Simulation summary

Ir₃Pd₂ in I4/mmm, #139 | PET-OMat-S (machine-learned potential) | lowest q = 0 optical phonon frequency ν_opt (minus sign if imaginary): 69.76 cm^-1